{"compound": "NiInSn", "space_group": "Amm2", "method": "PET-OMat-S (machine-learned potential)", "atomic volume [A^3/atom]": 20.0}
{"compound": "Sn2TeSSe2", "system": "free-standing 2D crystal, strained +1.5% along both in-plane axes", "method": "MACE-MPA-0 (machine-learned potential)", "strain energy [meV per atom]": 3.950, "average in-plane stress (tensile positive) [N/m]": 0.929}
{"compound": "ZrTa2C3", "space_group": "P-3m1", "system": "(0001) biaxial strain, ε = +3.6%", "method": "r2SCAN", "mean density of states in a window of roughly ±0.4 eV centred on EF [states/eV per atom]": 0.266, "strain energy [meV per atom]": 52.54, "direction-averaged in-plane stress σip (positive for tension) [GPa]": 19.42}
{"compound": "CuBiSbCl", "space_group": "P3m1", "system": "2 GPa", "method": "PBE+D3(BJ)", "remark": "doubtful: the gap is so narrow that the bands may be inverted", "CBM effective mass [m_0]": 0.47}
{"compound": "LiBiSeTe", "space_group": "Pmn21", "system": "+2% uniaxial strain along [001]", "method": "PBE0@PBE", "computed VBM–CBM gap [eV]": 2.00}
{"compound": "ZrSi5N8", "space_group": "R-3m", "method": "PBEsol", "lowest optical-branch frequency at the BZ center (negative for an imaginary mode) [cm^-1]": 95.76, "orientationally averaged electronic relative permittivity εr,∞": 6.540, "static refractive index n(0) averaged over directions": 2.557}
{"compound": "scandium(III) oxide", "space_group": "R3m", "system": "-2.4% uniaxial deformation along [11-20]", "method": "PBEsol", "average lateral strain [%]": 0.957}
{"compound": "Sr2Ag2CTe", "space_group": "P-6m2", "method": "PBE", "atomic volume [A^3/atom]": 25.5}
{"compound": "sodium antimonide", "space_group": "Pmm2", "system": "fixed Ag3Sb cell", "method": "PBE", "mean density of states in a window of roughly ±0.2 eV centred on EF [states/eV per atom]": 0.271, "⟨vF⟩ [10⁵ m/s]": 7.462}
{"compound": "ScTaAs2I2", "space_group": "Pm", "system": "1 GPa", "method": "HSEsol", "computed minimum direct band gap [eV]": 1.344}
{"compound": "vacancy-ordered double perovskite Rb2PdCl6", "space_group": "Fm-3m", "method": "HSE06@PBE", "computed VBM–CBM gap [eV]": 2.53}
{"compound": "Sr2HfZrO6", "space_group": "I4/m", "system": "(001) biaxial strain, ε = -1%", "method": "LDA", "CBM effective mass [m_0]": 0.66}
{"compound": "TaVO5", "space_group": "P2/m", "system": "(001) biaxial strain, ε = +1%", "method": "PBEsol", "computed VBM–CBM gap [eV]": 0.90}
{"compound": "CaZn5O6", "space_group": "R3", "method": "SevenNet-0 (machine-learned potential)", "elastic stiffness constant C44 [GPa]": 34.22, "Poisson's ratio νH in the Hill approximation": 0.368, "polycrystalline longitudinal sound velocity [km/s]": 5.662, "polycrystalline transverse sound velocity [km/s]": 2.590, "Debye temperature (elastic) [K]": 368.3}
{"compound": "ZrSi7C8", "space_group": "P3m1", "method": "GFN1-xTB (tight binding)", "CBM effective mass [m_0]": 1.70}
{"compound": "tantalum phosphide", "space_group": "P-6m2", "method": "LDA", "atomic volume [A^3/atom]": 15.1}